{"compound": "Al4ScN5", "space_group": "Imm2, No. 44", "method": "PET-OMAD-S (machine-learned potential)", "shear modulus (Hill average) [GPa]": 86.62, "Young's modulus (Hill average) [GPa]": 224.3, "Poisson's ratio (Hill average)": 0.294, "longitudinal speed of sound in a polycrystal [km/s]": 9.472, "transverse speed of sound in a polycrystal [km/s]": 5.112, "elastic Debye temperature [K]": 760.0}
{"compound": "Ir4Sc3HfCa2", "space_group": "C222, No. 21", "method": "MACE-MPA-0 (machine-learned potential)", "shear modulus (Hill average) [GPa]": 22.77, "Young's modulus (Hill average) [GPa]": 62.84, "Poisson's ratio (Hill average)": 0.380, "longitudinal speed of sound in a polycrystal [km/s]": 3.659, "transverse speed of sound in a polycrystal [km/s]": 1.610, "elastic Debye temperature [K]": 193.2}
{"compound": "CrRu4", "space_group": "I4/m", "method": "MACE-MPA-0 (machine-learned potential)", "shear modulus (Hill average) [GPa]": 172.6, "Young's modulus (Hill average) [GPa]": 433.3, "elastic constant C11 [GPa]": 484.9, "elastic constant C12 [GPa]": 178.9, "elastic constant C13 [GPa]": 217.2, "elastic constant C33 [GPa]": 459.0}
{"compound": "CrFe2Te4", "space_group": "C2/m", "method": "MACE-MPA-0 (machine-learned potential)", "shear modulus (Hill average) [GPa]": 29.77, "Young's modulus (Hill average) [GPa]": 72.28, "Poisson's ratio (Hill average)": 0.214, "longitudinal speed of sound in a polycrystal [km/s]": 3.361, "transverse speed of sound in a polycrystal [km/s]": 2.027, "elastic Debye temperature [K]": 237.9}
{"compound": "vacancy-ordered double perovskite Cs2SnCl6", "space_group": "Fm-3m", "method": "DFT-PBEsol", "shear modulus (Hill average) [GPa]": 6.37, "Young's modulus (Hill average) [GPa]": 16.15, "elastic constant C11 [GPa]": 17.89, "elastic constant C12 [GPa]": 8.41, "elastic constant C44 [GPa]": 7.77}
{"compound": "Sn3Se2Te", "space_group": "P2/m, No. 10", "method": "PET-OMAD-S (machine-learned potential)", "shear modulus (Hill average) [GPa]": 21.94, "Young's modulus (Hill average) [GPa]": 57.39, "Poisson's ratio (Hill average)": 0.308, "longitudinal speed of sound in a polycrystal [km/s]": 3.528, "transverse speed of sound in a polycrystal [km/s]": 1.858, "elastic Debye temperature [K]": 203.8}
{"compound": "Ba6Mo2N6O", "space_group": "R-3", "method": "PET-OMat-S (machine-learned potential)", "shear modulus (Hill average) [GPa]": 25.94, "Young's modulus (Hill average) [GPa]": 67.06, "elastic constant C11 [GPa]": 102.2, "elastic constant C12 [GPa]": 38.73, "elastic constant C13 [GPa]": 36.51, "elastic constant C33 [GPa]": 67.45}
{"compound": "1T-ZrSe2", "system": "at 0.5 GPa", "method": "DFT (LDA)", "shear modulus (Hill average) [GPa]": 29.37, "Young's modulus (Hill average) [GPa]": 71.44, "elastic constant C11 [GPa]": 115.9, "elastic constant C12 [GPa]": 24.19, "elastic constant C13 [GPa]": 13.17, "elastic constant C33 [GPa]": 63.46}
{"compound": "Mg2SiSe4", "space_group": "Fd-3m, No. 227", "method": "PET-OMat-S (machine-learned potential)", "shear modulus (Hill average) [GPa]": 31.01, "Young's modulus (Hill average) [GPa]": 79.13, "elastic constant C11 [GPa]": 93.09, "elastic constant C12 [GPa]": 41.78, "elastic constant C44 [GPa]": 35.19, "Poisson's ratio (Hill average)": 0.276}
{"compound": "Al", "space_group": "Pm-3n, No. 223", "observed": "Al (Fm-3m): shear modulus = 26.5 GPa (isotropic-solid value), Young's modulus = 70 GPa (bulk); Al (phase not stated): Poisson's ratio = 0.34 (polycrystal, 73 K, annealed)", "method": "PET-MAD-S 1.6 (machine-learned potential)", "shear modulus (Hill average) [GPa]": 11.69, "Young's modulus (Hill average) [GPa]": 33.41, "elastic constant C11 [GPa]": 143.8, "elastic constant C12 [GPa]": 46.10, "elastic constant C44 [GPa]": 1.72, "Poisson's ratio (Hill average)": 0.429}
{"compound": "Ta2W2C3", "space_group": "C2/m, No. 12", "method": "MACE-MPA-0 (machine-learned potential)", "shear modulus (Hill average) [GPa]": 126.0, "Young's modulus (Hill average) [GPa]": 331.1, "Poisson's ratio (Hill average)": 0.314, "longitudinal speed of sound in a polycrystal [km/s]": 5.520, "transverse speed of sound in a polycrystal [km/s]": 2.874, "elastic Debye temperature [K]": 419.3}
{"compound": "BaSr3S4", "space_group": "P4/mmm", "method": "SevenNet-l3i5 (machine-learned potential)", "shear modulus (Hill average) [GPa]": 23.98, "Young's modulus (Hill average) [GPa]": 61.18, "elastic constant C11 [GPa]": 75.34, "elastic constant C12 [GPa]": 38.57, "elastic constant C13 [GPa]": 21.95, "elastic constant C33 [GPa]": 92.93}
{"compound": "Ru6WTa5", "space_group": "Immm, No. 71", "method": "SevenNet-l3i5 (machine-learned potential)", "shear modulus (Hill average) [GPa]": 32.84, "Young's modulus (Hill average) [GPa]": 94.42, "Poisson's ratio (Hill average)": 0.438, "longitudinal speed of sound in a polycrystal [km/s]": 4.507, "transverse speed of sound in a polycrystal [km/s]": 1.501, "elastic Debye temperature [K]": 201.4}
{"compound": "CuRuP", "space_group": "F-43m, No. 216", "system": "on the lattice of RuPtP", "method": "PET-OMat-S (machine-learned potential)", "shear modulus (Hill average) [GPa]": 48.76, "Young's modulus (Hill average) [GPa]": 129.6, "elastic constant C11 [GPa]": 202.1, "elastic constant C12 [GPa]": 88.01, "elastic constant C44 [GPa]": 43.90, "Poisson's ratio (Hill average)": 0.329}
{"compound": "CaRb2Se2O8", "space_group": "R-3m, No. 166", "method": "DFT-r2SCAN", "shear modulus (Hill average) [GPa]": 22.33, "Young's modulus (Hill average) [GPa]": 57.66, "elastic constant C11 [GPa]": 75.41, "elastic constant C12 [GPa]": 36.30, "elastic constant C13 [GPa]": 25.98}
{"compound": "Al4InAsSb4", "space_group": "Imm2, No. 44", "method": "PET-OMAD-S (machine-learned potential)", "shear modulus (Hill average) [GPa]": 27.05, "Young's modulus (Hill average) [GPa]": 68.90, "Poisson's ratio (Hill average)": 0.274, "Vickers hardness (empirical estimate) [GPa]": 4.084, "longitudinal speed of sound in a polycrystal [km/s]": 4.380, "transverse speed of sound in a polycrystal [km/s]": 2.445}
{"compound": "FeK2Se2", "space_group": "Ibam, No. 72", "method": "PET-OMat-S (machine-learned potential)", "shear modulus (Hill average) [GPa]": 9.64, "Young's modulus (Hill average) [GPa]": 24.98, "Poisson's ratio (Hill average)": 0.296, "longitudinal speed of sound in a polycrystal [km/s]": 3.201, "transverse speed of sound in a polycrystal [km/s]": 1.724, "elastic Debye temperature [K]": 184.6}
{"compound": "SnCu2S2Se", "space_group": "Cmc2_1, No. 36", "method": "DFT-r2SCAN", "shear modulus (Hill average) [GPa]": 27.33, "Young's modulus (Hill average) [GPa]": 72.45, "Poisson's ratio (Hill average)": 0.326, "longitudinal speed of sound in a polycrystal [km/s]": 4.545, "transverse speed of sound in a polycrystal [km/s]": 2.312, "elastic Debye temperature [K]": 279.4}
{"compound": "Sn2Mg2PAs3", "space_group": "Amm2, No. 38", "method": "MACE-MPA-0 (machine-learned potential)", "shear modulus (Hill average) [GPa]": 13.07, "Young's modulus (Hill average) [GPa]": 35.83, "highest zone-centre vibration of the computed cell [cm⁻¹]": 446.2, "energy relative to the C2 order [meV/atom]": 48.02, "Poisson's ratio (Hill average)": 0.370, "longitudinal speed of sound in a polycrystal [km/s]": 3.957}
{"compound": "HgCd2MgS4", "space_group": "P3m1, No. 156", "system": "on the lattice of MgCd2HgSe4", "method": "DFT-PBEsol", "shear modulus (Hill average) [GPa]": 19.13, "Young's modulus (Hill average) [GPa]": 47.51, "elastic constant C11 [GPa]": 58.36, "elastic constant C12 [GPa]": 20.09, "elastic constant C13 [GPa]": 14.20}
{"compound": "Ga2Mo2C", "space_group": "P6_3/mmc, No. 194", "method": "PET-OMAD-S (machine-learned potential)", "shear modulus (Hill average) [GPa]": 40.55, "Young's modulus (Hill average) [GPa]": 110.6, "elastic constant C11 [GPa]": 180.4, "elastic constant C12 [GPa]": 74.39, "elastic constant C13 [GPa]": 117.5, "elastic constant C33 [GPa]": 323.1}
{"compound": "Al2Ga5P5Sb2", "space_group": "R3m, No. 160", "method": "MACE-MPA-0 (machine-learned potential)", "shear modulus (Hill average) [GPa]": 33.40, "Young's modulus (Hill average) [GPa]": 86.27, "elastic constant C11 [GPa]": 114.8, "elastic constant C12 [GPa]": 45.21, "elastic constant C13 [GPa]": 41.80, "elastic constant C33 [GPa]": 134.7}
{"compound": "Cd4HgS5", "space_group": "I-4, No. 82", "method": "Stillinger-Weber (force field)", "shear modulus (Hill average) [GPa]": 37.69, "Young's modulus (Hill average) [GPa]": 94.13, "elastic constant C11 [GPa]": 108.0, "elastic constant C12 [GPa]": 37.57, "elastic constant C13 [GPa]": 41.77, "elastic constant C33 [GPa]": 103.9}
{"compound": "Al7Cu6Pt", "space_group": "P2/m, No. 10", "method": "MACE-MPA-0 (machine-learned potential)", "remark": "doubtful: it relaxed to a cell whose proportions differ from the given one's by over 8%", "shear modulus (Hill average) [GPa]": 35.28, "Young's modulus (Hill average) [GPa]": 96.94, "Poisson's ratio (Hill average)": 0.374, "longitudinal speed of sound in a polycrystal [km/s]": 5.111, "transverse speed of sound in a polycrystal [km/s]": 2.294, "elastic Debye temperature [K]": 323.2}